According to HSE06 ΔSCF on r²SCAN+rVV10 geometries, a surface Hf atom (bonded to 5 F and O, and to O of the adsorbate; 0.8 Å below the adsorbate-free surface's top heavy atom) beside intact adsorbed acetylacetone (enol) on F-terminated m-HfO₂(1̄11) (18.3 F nm⁻²) (coverage 0.76 per nm²) (remark: its lab check passed, but had no case like this; the surface is metastable, as it has a lower form; its calibration, in a metal, may not carry over; a bond of the surface opens; less sure for a transition metal in a compound) has an E_B(Hf 4f7/2) (adsorbate-free surface E_vac = 0, calibrated to one experimental line) of 25.83 eV.